Calculated properties

Within DFT-PBEsol, ZnP₂ (I4₁22) is found to have an elastic tensor component C13 of 43.51 GPa, an elastic tensor component C33 of 145.6 GPa, an elastic tensor component C44 of 57.55 GPa and a Poisson's ratio (Voigt–Reuss–Hill average) of 0.243.
BaHgF₄ (P4/mmm) was studied in DFT-PBEsol, where its median optical excitation energy equals 10.64 eV.